Computed values

Au2AsP2 [C2/m, no. 12] by HSE06 => calculated band-gap energy 0.09 eV
NaIn2SbN4 [Pmn21, no. 31] by HSE06 => calculated band-gap energy 1.62 eV
BaPbHf2O6 [R3] by G0W0 with spin-orbit coupling => calculated band-gap energy 5.04 eV
W4O13 [P1] by HSE06 => calculated band-gap energy 3.55 eV
NaMg2Al2SbTe4 [C2, no. 5] by HSE06 => calculated band-gap energy 2.82 eV
La5Al4Br4 [I4/mcm, no. 140] by r²SCAN+rVV10 => calculated band-gap energy 0.00 eV
GaAl6Sb7 [P63] by HSE06 with spin-orbit coupling => calculated band-gap energy 1.26 eV
Li17Zr9N17 [R3m, no. 160] by HSE06 => calculated band-gap energy 1.52 eV